DFT results

Formula; Symmetry; Method; Shear modulus [GPa]; Young's modulus [GPa]; Poisson ratio; Density [g/cm³]; Hydrostatic bulk modulus [GPa]; Universal anisotropy index; experiment
ZrPd2Pt; Cmcm, No. 63; r2SCAN meta-GGA; 77.9; 207; 0.33; 12.9; 202; 0.36; -
K; Im-3m; r2SCAN meta-GGA; 1.3; 3.4; 0.34; 0.85; 3.5; 5.3; shear modulus 1.3 GPa (bcc), Young's modulus 3.6 GPa (bcc), Poisson's ratio 0.35 (bcc, 298 K, annealed), density 860 kg/m³ (at STP), bulk modulus 3.1 GPa (293 K)
Sr3Zn2Sn2; Immm, No. 71; r2SCAN meta-GGA; 25.7; 62.9; 0.23; 4.83; 37.8; 0.29; -
Mg13Ir3; R-3c; r2SCAN meta-GGA; 28.7; 75.2; 0.31; 4.77; 65.4; 0.03; -
Sr6CuBi2; P-62m, No. 189; r2SCAN+rVV10; 17.0; 42.2; 0.24; 4.98; 27.0; 0.07; -
Ca2PtN2; I4/mmm, No. 139; r2SCAN meta-GGA; 55.8; 140; 0.25; 6.27; 91.0; 0.50; -
CaNb2S4; Pbcm, No. 57; r2SCAN meta-GGA; 46.9; 119; 0.27; 4.19; 86.4; 0.69; -
Sc8RuIr2; C2/m, No. 12; r2SCAN meta-GGA; 22.3; 62.1; 0.39; 6.32; 93.8; 1.6; -
Lu6Ge4O17; P2/c, No. 13; r2SCAN meta-GGA; 51.0; 134; 0.32; 7.31; 121; 0.96; -
SrSi7P10; P1; r2SCAN meta-GGA; 36.3; 90.2; 0.24; 2.69; 58.1; 1.0; -
HfZr9Sn2; P4/mmm; r2SCAN meta-GGA; 42.0; 111; 0.32; 7.56; 100; 2.2; -
C10H8N2Se; P-1; r2SCAN+rVV10; 6.6; 16.9; 0.27; 1.81; 11.9; 2.4; -
Ge5SeS4; C2/m; r2SCAN meta-GGA; 46.7; 109; 0.16; 4.68; 53.5; 0.99; -
montebrasite (LiAl(PO4)(OH)); -; r2SCAN meta-GGA; 82.0; 199; 0.21; 3.02; 115; 0.22; density 2.99 g/cm³ (montebrasite)
Ba4CaCu2Fe4F28; C2, No. 5; r2SCAN+U; 18.3; 48.2; 0.32; 4.49; 43.6; 0.96; -
Ta6MnGa; Pm-3; r2SCAN meta-GGA; 105; 265; 0.26; 14.7; 184; 0.23; -
Pd2SbTe2; P6_3/mmc, No. 194; r2SCAN+rVV10; 28.5; 75.2; 0.32; 8.56; 67.1; 0.41; -
Y3Ni; Pnma, No. 62; r2SCAN meta-GGA; 19.8; 52.7; 0.33; 5.07; 51.6; 0.66; -
Ba(VO)2(HSeO3)2(SeO3)2; P21/c; r2SCAN+U; 26.6; 66.8; 0.25; 4.27; 42.4; 1.1; -
Sr3ZnSb2O9; P-3m1, No. 164; r2SCAN meta-GGA; 78.6; 201; 0.28; 6.18; 151; 0.19; -
CuGeSbO5; C2/c, No. 15; r2SCAN meta-GGA; 58.5; 152; 0.30; 5.90; 118; 0.69; -
Sc3Ir2Ga3; P-62m; r2SCAN meta-GGA; 32.8; 89.1; 0.36; 8.48; 99.7; 4.7; -
LaYAu2Si2; P-3m1, No. 164; r2SCAN meta-GGA; 51.4; 132; 0.28; 8.54; 96.3; 0.46; -
Mn3AlTe6; Pm, No. 6; r2SCAN+rVV10; 11.6; 30.8; 0.33; 5.63; 29.5; 2.5; -